Simulation summary

Formula & Symmetry & Theory & Mean atomic volume [Å3/atom] \\
\hline
CaYSe2 & R-3m & r2SCAN meta-GGA & 24.8 \\
ReHfSe4 & Cmmm, No. 65 & DFT (PBEsol) & 22.9 \\
cubic ZrCuF6 & Fm-3m & DFT (PBEsol) & 16.1 \\
Al3Si5N9O & Pbcm & SevenNet-0 (machine-learned potential) & 10.5 \\
CoNi4Ag3 & Cmmm, No. 65 & DFT-LDA & 12.3 \\
Ta4RhSn & I422, No. 97 & HSE12s & 18.1 \\
NbRu2Cu3Al2 & P3m1, No. 156 & DFT (PBEsol) & 14.0 \\
MgPd4O8 & R-3m & r2SCAN meta-GGA & 12.4 \\